Simulation summary

LiNaSeO4(100) surface (I-4), 7.9-Å-thick slab / HSEsol / electron affinity 2.8 eV
Pt2Sn2TiSe10, free-standing 2D crystal / r2SCAN+D3(BJ)-ATM / electron affinity 5.4 eV
Hg4CdSe3Te2(100) surface (Imm2), 4.5-Å-thick slab / LDA / electron affinity 4.2 eV
Zn2HgMg2Se5(100) surface (I-4m2), 4.1-Å-thick slab / r²SCAN / electron affinity 3.6 eV
AcZn2VN4 (I-42m), (100) surface, 8.0 Å film / GGA-PBEsol / electron affinity 4.6 eV
Cd2RaAs2(11-20) surface (P-3m1), 4.5-Å-thick slab / GGA-PBEsol / electron affinity 3.1 eV
Rb2TeBr6(101) surface (I4/m), 18.6-Å-thick slab / rSCAN / electron affinity 3.8 eV
Ba2Li2PSb(11-20) surface (P-6m2), 4.7-Å-thick slab / GGA-PBEsol / electron affinity 2.0 eV
CsHSe, film with its surfaces parallel to the (100) planes, ≈10-Å-thick layer with the outermost Cs substituted by Rb, indices in the ordered crystal's lattice basis / HSE06 / electron affinity 1.4 eV
MgBa3Ge2(010) surface (Ibam), 15.3-Å-thick slab / HSE06 / electron affinity 1.7 eV
α-ZrNCl (Pmmn), sheet, 2 layers / r2SCAN+rVV10 / electron affinity 4.5 eV
NiMgO3(0001) surface (R-3), 9.0-Å-thick slab / HSE06 / electron affinity 5.7 eV
CdO(0001) surface (P6_3/mmc), 11.8-Å-thick slab / HSE06 / electron affinity 4.4 eV
SrTeO4 (C2/c), (001) surface, 6.2 Å film / GGA-PBEsol / electron affinity 4.9 eV
TaCaNO2(100) surface (I4/mcm), 8.1-Å-thick slab / SOGGA / electron affinity 3.3 eV
ordered ReS0.5Te1.5 (P-1), free-standing 2D crystal, number of layers: 1 / vdW-DF / electron affinity 3.9 eV